DFT results

crystal	space group	functional	AFQMC correction to the cohesive energy [eV atom⁻¹]
NaGeN	P63mc	AFQMC on cohesion (against r2SCAN)	0.07
Ba₃Sn₂O₇	No. 139	AFQMC on cohesion (against r2SCAN)	-0.05
Rb₂TeSe₄	No. 12	AFQMC on cohesion (against r2SCAN+rVV10)	-0.12
ZnBeSn₂N₄	No. 82	AFQMC on cohesion (against r2SCAN)	0.05
CaBe₂P₂	No. 164	AFQMC on cohesion (against r2SCAN)	-0.10
AgCuS	No. 63	AFQMC on cohesion (against r2SCAN+rVV10)	-0.30
LiSrRhF₆	No. 149	AFQMC on cohesion (against r2SCAN)	-0.05
Mg₂ZnO₃	No. 71	AFQMC on cohesion (against r2SCAN)	-0.04
Sr₂HgP₂	No. 139	AFQMC on cohesion (against r2SCAN)	-0.06
CuGaSnSe₄	No. 82	AFQMC on cohesion (against r2SCAN+rVV10)	-0.12
TlSbTe₂	No. 166	AFQMC on cohesion (against r2SCAN)	0.18
BaAgSeF	No. 129	AFQMC on cohesion (against r2SCAN)	-0.05
NaGaTe₂	No. 140	AFQMC on cohesion (against r2SCAN+rVV10)	-0.08
RbLiCdO₂	No. 12	AFQMC on cohesion (against r2SCAN)	0.00
Sr₂MgTeO₆	No. 12	AFQMC on cohesion (against r2SCAN)	-0.04
Ba2Sr2As2O	I4/mmm	AFQMC on cohesion (against r2SCAN)	-0.13
rock-salt CaPo	-	AFQMC on cohesion (against r2SCAN)	0.00
Si₂(CN₂)N₂	No. 41	AFQMC on cohesion (against r2SCAN)	0.00
cristobalite-like BPO₄	-	AFQMC on cohesion (against r2SCAN)	-0.05
beta-NaFeO2-type MgSiN₂	-	AFQMC on cohesion (against r2SCAN)	0.03
MgAl2SiN4	I-42m	AFQMC on cohesion (against r2SCAN)	0.01
GeAsSe	C2/m	AFQMC on cohesion (against r2SCAN+rVV10)	-0.06
SrCaF₄	No. 36	AFQMC on cohesion (against r2SCAN)	-0.10
Rb₂CaCl₄	No. 139	AFQMC on cohesion (against r2SCAN+rVV10)	-0.09
CuGaSiSe₄	No. 82	AFQMC on cohesion (against r2SCAN+rVV10)	-0.10
NaAl(PO4)F	C2/c	AFQMC on cohesion (against r2SCAN)	-0.01
Li₅PS	No. 123	AFQMC on cohesion (against r2SCAN)	0.09
Sr₂PtO₃	No. 71	AFQMC on cohesion (against r2SCAN)	-0.06
BaSrO₂	No. 166	AFQMC on cohesion (against r2SCAN)	-0.10
LiMgAs	No. 216	AFQMC on cohesion (against r2SCAN)	0.00
CaZn₂P₂	No. 164	AFQMC on cohesion (against r2SCAN)	-0.16
CdGa₂SiAs₄	No. 121	AFQMC on cohesion (against r2SCAN)	0.06